GGA-PBEsol run on Hf3O2S2Sc [P3m1], at the lattice parameters of ScHf3C2S2 finished: D(E) averaged from about 0.2 eV below to about 0.2 eV above EF = 0.712 states/eV per atom
HISS run on BaCuFP [P4/nmm] finished: D(E) averaged from about 0.2 eV below to about 0.2 eV above EF = 0.289 states/eV per atom, Voigt–Reuss–Hill shear modulus = 35.32 GPa, Young's modulus (Voigt–Reuss–Hill average) = 89.97 GPa, C11 = 129.7 GPa, C12 = 20.92 GPa, C13 = 50.17 GPa
HISS run on CMo3 [Immm] finished: D(E) averaged from about 0.2 eV below to about 0.2 eV above EF = 0.501 states/eV per atom, ⟨vF⟩ = 5.673 10⁵ m/s
LDA (VWN) run on Ge2Re3Sn [P6/mmm], at the lattice parameters of Mn3SnGe2 finished: D(E) averaged from about 0.2 eV below to about 0.2 eV above EF = 0.760 states/eV per atom
PBEsol+SOC run on 1T-vanadium disulfide [P-3m1], strained +3.38% in shear between [11-20] and [0001] finished: D(E) averaged from about 0.2 eV below to about 0.2 eV above EF = 0.621 states/eV per atom, largest local spin magnetic moment μ_spin = 0.538 μ_B, largest single-atom μ_orb (magnitude) = 0.006 μ_B
DFT-LDA run on Al5Cd [P-1] (remark: doubtful: the cells may differ in a second way, such as a distortion that only some of them made, so their differences needn't come from the stated change) finished: D(E) averaged from about 0.2 eV below to about 0.2 eV above EF = 0.342 states/eV per atom
r²SCAN run on C2MoW [Amm2] finished: D(E) averaged from about 0.2 eV below to about 0.2 eV above EF = 0.172 states/eV per atom
GGA-PBEsol run on Cu2STe [P-4m2], biaxially strained by +2.4% in the (100) plane, cell otherwise fixed finished: D(E) averaged from about 0.2 eV below to about 0.2 eV above EF = 0.654 states/eV per atom, ⟨vF⟩ = 4.508 10⁵ m/s, direction-averaged ωp = 4.598 eV, directionally averaged resistivity–mean free path product = 13.06 10⁻¹⁶ Ω m², strain energy per atom = 12.38 meV atom⁻¹, mean biaxial stress (tension positive) = 3.821 GPa
r²SCAN run on CdCu6In [P-6m2] (remark: doubtful) finished: D(E) averaged from about 0.2 eV below to about 0.2 eV above EF = 0.304 states/eV per atom
HSE run on CaCu2Ge2Y [P-3m1] finished: D(E) averaged from about 0.2 eV below to about 0.2 eV above EF = 0.389 states/eV per atom, Voigt–Reuss–Hill shear modulus = 45.95 GPa, Young's modulus (Voigt–Reuss–Hill average) = 112.9 GPa, C11 = 165.4 GPa, C12 = 31.06 GPa, C13 = 48.07 GPa
vdW-DF3-opt1 run on AuMgBi [F-43m], at 3 GPa finished: D(E) averaged from about 0.2 eV below to about 0.2 eV above EF = 0.235 states/eV per atom, ⟨vF⟩ = 8.713 10⁵ m/s
DFT-LDA run on CaPSc [P4/nmm] finished: D(E) averaged from about 0.2 eV below to about 0.2 eV above EF = 1.090 states/eV per atom